Calculated properties

We ran r²SCAN on Cd5Mg3S7Te (Cm, no. 8) and found that its directional harmonic mean hole mass ⟨1/mh*⟩⁻¹ is 0.551 m_0.